- magnesium nickel bromide Mg2NiBr6 (space group C2/m, monoclinic): PET-OMat-S+D3(BJ) (machine-learned potential) shear modulus (VRH average) 14.57 GPa, E_VRH 36.75 GPa, VRH Poisson's ratio 0.262
- Pd3Ni5 intermetallic (space group R-3m, rhombohedral), Mn_Ni center (next to 12 Ni), 5% Mn doping: r²SCAN electronic DOS in a window of about ±0.4 eV centered on the Fermi energy 0.884 states/eV per atom, spin polarization around the Fermi energy -66.51 %, net spin magnetization integrated over the cell 22.04 μ_B, maximum local spin moment 3.692 μ_B
- tantalum chromium phosphide TaCrP (space group P-62m, hexagonal): rSCAN electronic DOS in a window of about ±0.4 eV centered on the Fermi energy 0.670 states/eV per atom, maximum local spin moment 0.000 μ_B
- silver mercury bromide Ag2HgBr4 (space group I-42m, tetragonal), Se_Br center, substituted fraction x = 1/20: r²SCAN+D4 net spin magnetization integrated over the cell 1 μ_B, maximum local spin moment 0.377 μ_B
- MoAl2 (space group Cmcm): GGA-PBEsol (remark: without LO-TO splitting) highest Γ-point phonon frequency 424 cm^-1
- Cr5MnRh6 intermetallic (space group Cmmm, orthorhombic): GGA-PBEsol (remark: not the ground state; doubtful; without LO-TO splitting) highest Γ-point phonon frequency 303 cm^-1
- gold copper germanide Au8CuGe2 (space group C2/m, monoclinic), (010) face, 10.6 Å thick film: HSE06 WF 4.85 eV
- MnIr2Al4 intermetallic (space group R-3m, rhombohedral), (0001) face, 6.7 Å thick film: rev-vdW-DF2 (remark: doubtful: it includes the strain energy of another functional's geometry) surface energy per unit area 1.87 J m-2
- HfZrPd4In2 (space group P-6m2), (11-20) surface, 8.9 Å film: r²SCAN mean nearest-neighbor separation 2.702 Å, film thickness t from the outermost nuclear positions 7.193 Å, closest atom–atom distance 2.642 Å
- ZnGa2SSe3 (space group P1, triclinic), V_Se^0 center (site 1 of 3), 35 atoms per supercell: r²SCAN mean radial displacement of the defect's first coordination shell (positive outward) -0.133 Å, largest displacement of a host atom 0.617 Å
- lead zinc sulfide Pb3Zn2S5 (space group C2/m, monoclinic): GGA-PBEsol heat of formation -0.50 eV atom⁻¹
- cesium cadmium nickel fluoride Cs4CdNi3F12 (space group R-3m, rhombohedral): vdW-DF-C09 maximum local spin moment 1.640 μ_B